Simulation summary

According to r2SCAN meta-GGA, InGaCrAlO6 [R3, No. 146] (up-up-down spin configuration) has a computed band gap of 2.6 eV.